When Pd (palladium) is calculated with PBE+SOC, the near-Fermi-level density of states (DOS, window half-width ≈ 0.2 eV) is 2.057 states/eV per atom and the ⟨vF⟩ is 2.882 10⁵ m/s.
When a (311) slab of Al (aluminium) (10.9 Å thick) is calculated with LDA, the near-Fermi-level density of states (DOS, window half-width ≈ 0.2 eV) is 0.440 states/eV per atom.
When a (100) slab of SnSb (tin antimonide) in I4̄m2 (9.1 Å thick) is calculated with PBE, the near-Fermi-level density of states (DOS, window half-width ≈ 0.2 eV) is 0.437 states/eV per atom.
When a (100) slab of ReVSi₄ in C2/m (7.7 Å thick) is calculated with r2SCAN, the near-Fermi-level density of states (DOS, window half-width ≈ 0.2 eV) is 0.558 states/eV per atom.
When a (001)-oriented slab of PdCo (parent-cubic {311} orientation, thickness of about 9 Å, with replacement of the outermost palladium by iridium) is calculated with PBE, the near-Fermi-level density of states (DOS, window half-width ≈ 0.2 eV) is 1.366 states/eV per atom, the DOS spin polarization near EF is -41.44 % and the largest on-site spin moment is 1.872 μB.
When a (110) slab of TiN (titanium mononitride) (5.9 Å thick) is calculated with PBE, the near-Fermi-level density of states (DOS, window half-width ≈ 0.2 eV) is 0.485 states/eV per atom.
We ran PBEsol on the (100) surface of HfZrAu4 in C2/m (8.7 Å film) and found that its near-Fermi-level density of states (DOS, window half-width ≈ 0.2 eV) is 0.733 states/eV per atom.
When a (100) slab of Bi₂MnCa in P4/nmm (9.1 Å thick) is calculated with r2SCAN (remark: not the ground state), the near-Fermi-level density of states (DOS, window half-width ≈ 0.2 eV) is 0.548 states/eV per atom, the DOS spin polarization near EF is 17.34 % and the largest on-site spin moment is 3.858 μB.
When a (110) slab of L10 CuNi in P4/mmm (14.0 Å thick) is calculated with PBEsol, the near-Fermi-level density of states (DOS, window half-width ≈ 0.2 eV) is 1.578 states/eV per atom.
When the (111) surface of NaTl-type LiZn in Fd-3m (10.5 Å film) is calculated with PBEsol (remark: doubtful), the near-Fermi-level density of states (DOS, window half-width ≈ 0.2 eV) is 0.333 states/eV per atom.
We ran PBEsol on the (110) surface of Heusler ZrCu2Al in Fm-3m (4.4 Å film) and found that its near-Fermi-level density of states (DOS, window half-width ≈ 0.2 eV) is 0.776 states/eV per atom.
When a (112̄0) slab of NbTaN₂ in P6̄m2 (7.4 Å thick) is calculated with PBE, the near-Fermi-level density of states (DOS, window half-width ≈ 0.2 eV) is 0.481 states/eV per atom.
We ran PBE on a (110) slab of SnAgLi₂ in F4̄3m (4.7 Å thick) and found that its near-Fermi-level density of states (DOS, window half-width ≈ 0.2 eV) is 0.415 states/eV per atom.
We ran LDA on a (111) slab of Cu3Au-type Ni₃Mn (8.1 Å thick) and found that its near-Fermi-level density of states (DOS, window half-width ≈ 0.2 eV) is 1.530 states/eV per atom, its DOS spin polarization near EF is -0.56 % and its largest on-site spin moment is 3.238 μB.
When a (112̄0) slab of PtSeTe in P3m1 (9.8 Å thick) is calculated with PBE (remark: doubtful), the near-Fermi-level density of states (DOS, window half-width ≈ 0.2 eV) is 0.372 states/eV per atom.
When the (11-20) surface of Zr2CN in R-3m (9.8 Å film) is calculated with PBE, the near-Fermi-level density of states (DOS, window half-width ≈ 0.2 eV) is 0.395 states/eV per atom.
When a (100) slab of RuMo₂TiN₂ in Imm2 (4.2 Å thick) is calculated with PBE, the near-Fermi-level density of states (DOS, window half-width ≈ 0.2 eV) is 0.873 states/eV per atom.
We ran PBE+D3(BJ) on ZrHf₂Se₃Te₃ in Cm and found that its near-Fermi-level density of states (DOS, window half-width ≈ 0.2 eV) is 0.209 states/eV per atom.
When a (100) slab of NiRuZrSi₂ in I4̄m2 (3.8 Å thick) is calculated with r2SCAN+rVV10 (remark: doubtful), the near-Fermi-level density of states (DOS, window half-width ≈ 0.2 eV) is 0.387 states/eV per atom.
We ran rVV10 on a 2D sheet of CuSnO₂ in P4mm (number of layers: 2) (remark: doubtful) and found that its near-Fermi-level density of states (DOS, window half-width ≈ 0.2 eV) is 0.287 states/eV per atom.
When the (11-20) surface of NbMoB4 in P6/mmm (6.2 Å film) is calculated with PBE, the near-Fermi-level density of states (DOS, window half-width ≈ 0.2 eV) is 0.249 states/eV per atom.
We ran WC on a (112̄0) slab of SiSn in P6₃/mmc (7.6 Å thick) and found that its near-Fermi-level density of states (DOS, window half-width ≈ 0.2 eV) is 0.527 states/eV per atom.
We ran PBEsol on the (001) surface of rock-salt InN in Fm-3m (4.6 Å film) and found that its near-Fermi-level density of states (DOS, window half-width ≈ 0.2 eV) is 0.097 states/eV per atom.
When a (112̄0) slab of ZnPd in R3̄m (7.1 Å thick) is calculated with PBEsol, the near-Fermi-level density of states (DOS, window half-width ≈ 0.2 eV) is 0.333 states/eV per atom.
When a (100) slab of Nb₂AsP in Imm2 (6.7 Å thick) is calculated with PW91, the near-Fermi-level density of states (DOS, window half-width ≈ 0.2 eV) is 0.652 states/eV per atom.
We ran LDA (VWN) on a (111) slab of fluorite-type nickel disilicide (15.7 Å thick) and found that its near-Fermi-level density of states (DOS, window half-width ≈ 0.2 eV) is 0.331 states/eV per atom.
When a (0001) film of Ag (about 14 Å thick, with Cu for the outermost Ag) is calculated with PBE+rVV10L, the near-Fermi-level density of states (DOS, window half-width ≈ 0.2 eV) is 0.322 states/eV per atom.
When Zr3WRu2Si3 in Amm2 is calculated with PBEsol, the near-Fermi-level density of states (DOS, window half-width ≈ 0.2 eV) is 0.382 states/eV per atom.
We ran PBE on NiIn2 in I4/mcm (remark: doubtful) and found that its near-Fermi-level density of states (DOS, window half-width ≈ 0.2 eV) is 0.463 states/eV per atom.
When a (001) slab of RuAl (ruthenium monoaluminide) in P2₁3 (7.1 Å thick) is calculated with LDA, the near-Fermi-level density of states (DOS, window half-width ≈ 0.2 eV) is 0.898 states/eV per atom.
When a (100) slab of MoWSi₄ in C2/m (7.8 Å thick) is calculated with PBE, the near-Fermi-level density of states (DOS, window half-width ≈ 0.2 eV) is 0.540 states/eV per atom.
When a (0001) film of Pb (about 15 Å thick, with Ge for the outermost Pb) is calculated with PBEsol, the near-Fermi-level density of states (DOS, window half-width ≈ 0.2 eV) is 0.564 states/eV per atom.